Calculated properties

We ran transition-state theory on HSE06-D3(BJ)//r2SCAN+rVV10 (no better than guessing on published processes) on the initial uptake of bis(acetylacetonato)dioxomolybdenum with no inhibitor on amorphous WO3 with 4.1 OH per nm² (a model of tungsten's native oxide) versus amorphous Si3N4 with 4.3 NH2 and 4.3 NH per nm² (at 10 Pa precursor) (remark: r2SCAN+rVV10 missed its lab check on sticking probabilities; first steps on ideal surfaces, not a film's selectivity; one patch of a glass that a learned potential made; the limits are for a further step that takes 1 s or no time; the slab has a lower form; this approach missed its lab check on selectivity; uptake on Si3N4 may be too low; uptake on oxidised W is rough) and found that its lower limit of log10(uptake rate on oxidized W / uptake rate on Si3N4) at 150 °C is -13.6, its lower limit of log10(uptake rate on oxidized W / uptake rate on Si3N4) at 250 °C is -14.3, its lower limit of log10(uptake rate on oxidized W / uptake rate on Si3N4) at 350 °C is -12.4, its upper limit of the base-10 logarithm of the uptake rate on oxidised tungsten relative to Si3N4 at 150 °C is 0.0, its upper limit of the base-10 logarithm of the uptake rate on oxidised tungsten relative to Si3N4 at 250 °C is -2.6 and its upper limit of the base-10 logarithm of the uptake rate on oxidised tungsten relative to Si3N4 at 350 °C is -2.6.